DFT results

| crystal | space group | functional | result |
|---|---|---|---|
| ordered Hf0.5Ti0.5Se2 | Cm | BEEF-vdW | density of states within about 0.4 eV of the Fermi energy 0.254 states/eV per atom |
| Ba3V2O7 | I4/mmm | PBEsol | density of states within about 0.4 eV of the Fermi energy 0.343 states/eV per atom; near-EF spin polarization 10.05 %; largest atomic spin magnetic moment 0.225 μ_B |
| MoSi3V4 | I4/mcm | r2SCAN | density of states within about 0.4 eV of the Fermi energy 0.671 states/eV per atom |
| Sc4Ni6SnGe3 | Pm | mBEEF | density of states within about 0.4 eV of the Fermi energy 0.619 states/eV per atom |